Relaxed structures from a DFT study of SiH3Cl adsorbed on Si-terminated Mo3Si(110) precovered with 17.7 F per nm²

They can include metastable forms and reference structures, such as a clean host or a free molecule. Learned potentials proposed many of the starting structures, and made any amorphous part.

A slab (ClF24H3Mo48Si25), relaxed in rev-vdW-DF2 with the first 32 atoms held:
101
Lattice="11.9807 0 0 -3.9936 11.2955 0 0 0 25" pbc="T T F"
Si 5.99 0 6
Si 9.984 1.412 6
Si 1.997 2.824 6
Si 5.99 4.236 6
Si -1.997 5.648 6
Si 1.997 7.06 6
Si 5.99 8.472 6
Si -1.997 9.884 6
Mo 0.499 0.706 6.865
Mo 3.494 0.706 6.865
Mo -0.499 3.53 6.865
Mo 8.486 3.53 6.865
Mo 4.493 6.354 6.865
Mo 7.488 6.354 6.865
Mo 0.499 9.178 6.865
Mo 3.494 9.178 6.865
Mo 7.987 0.706 7.729
Mo 5.99 2.118 7.729
Mo 3.994 3.53 7.729
Mo 1.997 4.942 7.729
Mo 0 6.354 7.729
Mo -1.997 7.766 7.729
Mo 7.987 9.178 7.729
Mo 5.99 10.589 7.729
Mo 1.498 2.118 8.594
Mo 10.483 2.118 8.594
Mo 6.489 4.942 8.594
Mo 9.485 4.942 8.594
Mo 2.496 7.766 8.594
Mo 5.491 7.766 8.594
Mo -1.498 10.589 8.594
Mo 1.498 10.589 8.594
Si 4.01 1.425 9.418
Si 7.98 2.805 9.417
Si 0.016 4.249 9.418
Si 3.986 5.629 9.418
Si 8.003 7.073 9.418
Si -0.007 8.453 9.418
Si 4.01 9.896 9.418
Si 7.979 11.277 9.418
Mo 9.431 0.657 10.392
Mo 6.518 0.773 10.391
Mo 5.437 3.481 10.392
Mo 2.524 3.598 10.392
Mo 1.443 6.305 10.393
Mo -1.469 6.422 10.393
Mo -2.55 9.128 10.393
Mo 6.518 9.245 10.393
Mo 2.002 0.75 11.078
Mo -0.04 2.098 11.085
Mo 9.99 3.575 11.079
Mo 7.948 4.923 11.082
Mo 5.996 6.399 11.081
Mo 3.952 7.745 11.082
Mo 2.002 9.223 11.081
Mo -0.041 10.57 11.082
Mo 4.377 1.939 11.979
Mo 7.622 2.285 11.976
Mo 0.383 4.762 11.98
Mo 3.627 5.109 11.98
Mo 8.371 7.586 11.98
Mo -0.366 7.934 11.98
Mo 4.378 10.409 11.979
Mo 7.621 10.756 11.98
Si 10.488 1.843 13.226
Si 1.746 2.217 13.22
Si 6.49 4.672 13.225
Si 9.74 5.042 13.217
Si 2.499 7.491 13.226
Si 5.748 7.86 13.222
Si -1.494 10.318 13.226
Si 1.754 10.686 13.222
F 5.377 0.988 13.682
F 8.855 1.663 13.682
F 1.375 3.813 13.691
F 4.86 4.486 13.679
F 9.366 6.637 13.689
F 0.868 7.312 13.685
F 5.373 9.457 13.687
F -3.125 10.136 13.685
F 10.778 0.267 13.832
F 3.331 2.462 13.818
F 6.793 3.094 13.824
F -0.658 5.288 13.826
F 2.794 5.916 13.832
F 7.331 8.11 13.828
F -1.199 8.743 13.832
F 3.34 10.932 13.825
F 1.167 1.509 14.53
F 10.944 2.628 14.542
F 9.158 4.334 14.527
F 6.956 5.453 14.538
F 5.164 7.155 14.531
F 2.963 8.28 14.535
F 1.173 9.985 14.534
F -1.029 11.108 14.533
H 7.363 1.09 16.224
Cl 5.037 2.764 16.689
H 7.869 3.385 16.894
Si 6.987 2.213 17.125
H 7.037 1.776 18.544

A slab (ClF24H3Mo48Si25), relaxed in rev-vdW-DF2 with the first 32 atoms held:
101
Lattice="11.9807 0 0 -3.9936 11.2955 0 0 0 25" pbc="T T F"
Si 5.99 0 6
Si 9.984 1.412 6
Si 1.997 2.824 6
Si 5.99 4.236 6
Si -1.997 5.648 6
Si 1.997 7.06 6
Si 5.99 8.472 6
Si -1.997 9.884 6
Mo 0.499 0.706 6.865
Mo 3.494 0.706 6.865
Mo -0.499 3.53 6.865
Mo 8.486 3.53 6.865
Mo 4.493 6.354 6.865
Mo 7.488 6.354 6.865
Mo 0.499 9.178 6.865
Mo 3.494 9.178 6.865
Mo 7.987 0.706 7.729
Mo 5.99 2.118 7.729
Mo 3.994 3.53 7.729
Mo 1.997 4.942 7.729
Mo 0 6.354 7.729
Mo -1.997 7.766 7.729
Mo 7.987 9.178 7.729
Mo 5.99 10.589 7.729
Mo 1.498 2.118 8.594
Mo 10.483 2.118 8.594
Mo 6.489 4.942 8.594
Mo 9.485 4.942 8.594
Mo 2.496 7.766 8.594
Mo 5.491 7.766 8.594
Mo -1.498 10.589 8.594
Mo 1.498 10.589 8.594
Si 4.001 1.431 9.418
Si 7.972 2.811 9.418
Si 0.007 4.255 9.419
Si 3.978 5.635 9.418
Si 7.995 7.079 9.418
Si -0.016 8.458 9.418
Si 4.001 9.903 9.418
Si 7.971 11.283 9.418
Mo 9.457 0.638 10.393
Mo 6.544 0.755 10.392
Mo 5.463 3.463 10.392
Mo 2.55 3.579 10.391
Mo 1.469 6.287 10.392
Mo -1.443 6.403 10.393
Mo -2.525 9.11 10.393
Mo 6.544 9.227 10.393
Mo 1.991 0.66 11.079
Mo 0.042 2.138 11.085
Mo 9.979 3.485 11.081
Mo 8.027 4.962 11.082
Mo 5.986 6.31 11.081
Mo 4.034 7.786 11.081
Mo 1.991 9.133 11.082
Mo 0.04 10.609 11.081
Mo 4.36 1.95 11.978
Mo 7.603 2.298 11.979
Mo 0.367 4.775 11.98
Mo 3.608 5.123 11.977
Mo 8.354 7.597 11.98
Mo -0.384 7.947 11.98
Mo 4.361 10.421 11.979
Mo 7.604 10.77 11.98
Si 10.228 2.023 13.22
Si 1.493 2.394 13.228
Si 6.233 4.849 13.225
Si 9.487 5.216 13.22
Si 2.24 7.672 13.223
Si 5.493 8.038 13.223
Si -1.752 10.496 13.222
Si 1.499 10.858 13.222
F 10.599 0.425 13.688
F 3.125 2.573 13.678
F 6.606 3.25 13.685
F -0.865 5.398 13.686
F 2.612 6.075 13.686
F 7.123 8.221 13.686
F -1.38 8.899 13.688
F 3.131 11.041 13.684
F 5.198 1.14 13.819
F 8.642 1.776 13.828
F 1.201 3.97 13.833
F 4.647 4.605 13.819
F 9.19 6.791 13.829
F 0.656 7.426 13.829
F 5.197 9.614 13.83
F -3.337 10.25 13.829
F 1.032 1.606 14.539
F 10.807 2.724 14.535
F 9.021 4.429 14.531
F 6.818 5.548 14.537
F 5.027 7.251 14.533
F 2.826 8.376 14.533
F 1.034 10.078 14.537
F -1.167 11.203 14.529
H 6.955 0.983 16.26
Cl 4.819 2.901 16.693
H 7.702 3.258 16.746
Si 6.726 2.194 17.093
H 6.799 1.851 18.536

A slab (ClF24H3Mo48Si25), relaxed in rev-vdW-DF2 with the first 32 atoms held:
101
Lattice="11.9807 0 0 -3.9936 11.2955 0 0 0 25" pbc="T T F"
Si 5.99 0 6
Si 9.984 1.412 6
Si 1.997 2.824 6
Si 5.99 4.236 6
Si -1.997 5.648 6
Si 1.997 7.06 6
Si 5.99 8.472 6
Si -1.997 9.884 6
Mo 0.499 0.706 6.865
Mo 3.494 0.706 6.865
Mo -0.499 3.53 6.865
Mo 8.486 3.53 6.865
Mo 4.493 6.354 6.865
Mo 7.488 6.354 6.865
Mo 0.499 9.178 6.865
Mo 3.494 9.178 6.865
Mo 7.987 0.706 7.729
Mo 5.99 2.118 7.729
Mo 3.994 3.53 7.729
Mo 1.997 4.942 7.729
Mo 0 6.354 7.729
Mo -1.997 7.766 7.729
Mo 7.987 9.178 7.729
Mo 5.99 10.589 7.729
Mo 1.498 2.118 8.594
Mo 10.483 2.118 8.594
Mo 6.489 4.942 8.594
Mo 9.485 4.942 8.594
Mo 2.496 7.766 8.594
Mo 5.491 7.766 8.594
Mo -1.498 10.589 8.594
Mo 1.498 10.589 8.594
Si 4 1.431 9.419
Si 7.972 2.811 9.418
Si 0.007 4.255 9.418
Si 3.978 5.634 9.418
Si 7.995 7.079 9.418
Si -0.016 8.458 9.418
Si 4.001 9.903 9.418
Si 7.972 11.282 9.418
Mo 9.457 0.638 10.392
Mo 6.543 0.755 10.391
Mo 5.463 3.463 10.392
Mo 2.55 3.579 10.393
Mo 1.469 6.285 10.393
Mo -1.443 6.403 10.393
Mo -2.524 9.11 10.393
Mo 6.544 9.226 10.392
Mo 1.992 0.662 11.083
Mo 0.04 2.138 11.079
Mo 9.979 3.485 11.083
Mo 8.028 4.962 11.08
Mo 5.985 6.309 11.083
Mo 4.033 7.785 11.079
Mo 1.991 9.132 11.081
Mo 0.042 10.61 11.083
Mo 4.362 1.95 11.98
Mo 7.6 2.299 11.978
Mo 0.368 4.772 11.98
Mo 3.608 5.123 11.98
Mo 8.356 7.596 11.979
Mo -0.385 7.947 11.98
Mo 4.361 10.421 11.978
Mo 7.602 10.77 11.978
Si 10.224 2.031 13.229
Si 1.507 2.392 13.217
Si 6.232 4.852 13.225
Si 9.493 5.214 13.22
Si 2.24 7.676 13.225
Si 5.499 8.034 13.219
Si -1.755 10.499 13.223
Si 1.5 10.864 13.225
F 10.599 0.431 13.682
F 3.135 2.573 13.689
F 6.604 3.255 13.684
F -0.859 5.395 13.688
F 2.612 6.079 13.687
F 7.129 8.215 13.685
F -1.384 8.9 13.686
F 3.131 11.042 13.681
F 5.201 1.144 13.83
F 8.639 1.785 13.822
F 1.209 3.966 13.827
F 4.648 4.607 13.831
F 9.197 6.79 13.828
F 0.656 7.43 13.831
F 5.205 9.612 13.817
F -3.341 10.252 13.83
F 1.034 1.606 14.526
F 10.813 2.726 14.541
F 9.021 4.428 14.528
F 6.821 5.553 14.535
F 5.029 7.256 14.534
F 2.829 8.38 14.532
F 1.033 10.078 14.534
F -1.172 11.197 14.538
H 6.953 9.393 16.274
Cl 8.876 0.087 16.699
H 11.77 0.351 16.735
Si 6.767 10.618 17.096
H 6.837 10.286 18.543

A slab (ClF24H3Mo48Si25), relaxed in rev-vdW-DF2 with the first 32 atoms held:
101
Lattice="11.9807 0 0 -3.9936 11.2955 0 0 0 25" pbc="T T F"
Si 5.99 0 6
Si 9.984 1.412 6
Si 1.997 2.824 6
Si 5.99 4.236 6
Si -1.997 5.648 6
Si 1.997 7.06 6
Si 5.99 8.472 6
Si -1.997 9.884 6
Mo 0.499 0.706 6.865
Mo 3.494 0.706 6.865
Mo -0.499 3.53 6.865
Mo 8.486 3.53 6.865
Mo 4.493 6.354 6.865
Mo 7.488 6.354 6.865
Mo 0.499 9.178 6.865
Mo 3.494 9.178 6.865
Mo 7.987 0.706 7.729
Mo 5.99 2.118 7.729
Mo 3.994 3.53 7.729
Mo 1.997 4.942 7.729
Mo 0 6.354 7.729
Mo -1.997 7.766 7.729
Mo 7.987 9.178 7.729
Mo 5.99 10.589 7.729
Mo 1.498 2.118 8.594
Mo 10.483 2.118 8.594
Mo 6.489 4.942 8.594
Mo 9.485 4.942 8.594
Mo 2.496 7.766 8.594
Mo 5.491 7.766 8.594
Mo -1.498 10.589 8.594
Mo 1.498 10.589 8.594
Si 4.002 1.431 9.418
Si 7.971 2.811 9.419
Si 0.007 4.255 9.419
Si 3.978 5.634 9.418
Si 7.995 7.079 9.419
Si -0.016 8.459 9.419
Si 4.001 9.903 9.417
Si 7.971 11.282 9.418
Mo 9.456 0.638 10.391
Mo 6.543 0.756 10.392
Mo 5.463 3.462 10.393
Mo 2.551 3.58 10.392
Mo 1.469 6.285 10.393
Mo -1.443 6.403 10.393
Mo -2.524 9.109 10.393
Mo 6.544 9.227 10.392
Mo 1.991 0.664 11.076
Mo 0.04 2.139 11.082
Mo 9.978 3.484 11.083
Mo 8.028 4.962 11.081
Mo 5.985 6.309 11.083
Mo 4.033 7.785 11.08
Mo 1.991 9.132 11.079
Mo 0.04 10.61 11.084
Mo 4.359 1.951 11.98
Mo 7.604 2.297 11.98
Mo 0.366 4.774 11.981
Mo 3.61 5.122 11.98
Mo 8.352 7.598 11.981
Mo -0.382 7.946 11.98
Mo 4.358 10.422 11.976
Mo 7.604 10.77 11.978
Si 10.227 2.021 13.225
Si 1.493 2.388 13.227
Si 6.236 4.848 13.223
Si 9.484 5.213 13.223
Si 2.243 7.667 13.22
Si 5.492 8.037 13.225
Si -1.74 10.487 13.208
Si 1.493 10.863 13.226
F 10.602 0.424 13.681
F 3.125 2.571 13.685
F 6.609 3.251 13.687
F -0.867 5.397 13.686
F 2.614 6.07 13.688
F 7.122 8.225 13.684
F -1.376 8.891 13.692
F 3.125 11.044 13.683
F 5.194 1.144 13.831
F 8.643 1.772 13.829
F 1.199 3.964 13.832
F 4.652 4.598 13.828
F 9.187 6.789 13.83
F 0.659 7.42 13.828
F 5.187 9.613 13.817
F -3.327 10.247 13.818
F 1.031 1.598 14.537
F 10.812 2.725 14.534
F 9.019 4.426 14.533
F 6.82 5.553 14.533
F 5.025 7.249 14.533
F 2.826 8.375 14.528
F 1.032 10.075 14.537
F -1.165 11.198 14.52
H 8.989 8.425 16.211
Cl 6.624 10.034 16.71
H -2.545 10.675 17.057
Si 8.565 9.477 17.175
H 8.572 8.944 18.561

A slab (F24Mo48Si24), relaxed in rev-vdW-DF2 with the first 32 atoms held:
96
Lattice="11.9807 0 0 -3.9936 11.2955 0 0 0 25" pbc="T T F"
Si 5.99 0 6
Si 9.984 1.412 6
Si 1.997 2.824 6
Si 5.99 4.236 6
Si -1.997 5.648 6
Si 1.997 7.06 6
Si 5.99 8.472 6
Si -1.997 9.884 6
Mo 0.499 0.706 6.865
Mo 3.494 0.706 6.865
Mo -0.499 3.53 6.865
Mo 8.486 3.53 6.865
Mo 4.493 6.354 6.865
Mo 7.488 6.354 6.865
Mo 0.499 9.178 6.865
Mo 3.494 9.178 6.865
Mo 7.987 0.706 7.729
Mo 5.99 2.118 7.729
Mo 3.994 3.53 7.729
Mo 1.997 4.942 7.729
Mo 0 6.354 7.729
Mo -1.997 7.766 7.729
Mo 7.987 9.178 7.729
Mo 5.99 10.589 7.729
Mo 1.498 2.118 8.594
Mo 10.483 2.118 8.594
Mo 6.489 4.942 8.594
Mo 9.485 4.942 8.594
Mo 2.496 7.766 8.594
Mo 5.491 7.766 8.594
Mo -1.498 10.589 8.594
Mo 1.498 10.589 8.594
Si 4.01 1.425 9.418
Si 7.979 2.804 9.418
Si 0.016 4.249 9.418
Si 3.986 5.628 9.418
Si 8.003 7.073 9.418
Si -0.007 8.452 9.418
Si 4.01 9.897 9.418
Si 7.98 11.276 9.418
Mo 9.43 0.656 10.392
Mo 6.517 0.774 10.393
Mo 5.436 3.481 10.393
Mo 2.524 3.598 10.393
Mo 1.443 6.305 10.393
Mo -1.469 6.422 10.393
Mo -2.55 9.128 10.392
Mo 6.518 9.245 10.392
Mo 2.002 0.752 11.079
Mo -0.042 2.097 11.082
Mo 9.989 3.576 11.079
Mo 7.946 4.921 11.082
Mo 5.996 6.4 11.08
Mo 3.952 7.745 11.082
Mo 2.002 9.223 11.079
Mo -0.041 10.569 11.082
Mo 4.377 1.937 11.979
Mo 7.622 2.286 11.98
Mo 0.383 4.761 11.98
Mo 3.629 5.11 11.98
Mo 8.371 7.585 11.98
Mo -0.366 7.933 11.98
Mo 4.378 10.408 11.979
Mo 7.622 10.757 11.98
Si 10.489 1.841 13.223
Si 1.756 2.213 13.22
Si 6.49 4.668 13.223
Si 9.742 5.037 13.22
Si 2.5 7.489 13.225
Si 5.75 7.861 13.22
Si -1.493 10.312 13.224
Si 1.756 10.687 13.219
F 5.376 0.988 13.687
F 8.857 1.664 13.682
F 1.381 3.809 13.685
F 4.861 4.485 13.685
F 9.368 6.634 13.685
F 0.869 7.311 13.683
F 5.374 9.457 13.686
F -3.124 10.134 13.683
F 10.781 0.266 13.831
F 3.339 2.46 13.828
F 6.789 3.093 13.83
F -0.654 5.285 13.827
F 2.794 5.914 13.832
F 7.333 8.11 13.828
F -1.199 8.737 13.832
F 3.34 10.934 13.827
F 1.171 1.506 14.527
F 10.952 2.631 14.532
F 9.159 4.332 14.529
F 6.958 5.457 14.531
F 5.164 7.155 14.528
F 2.964 8.279 14.534
F 1.172 9.979 14.527
F -1.028 11.102 14.532
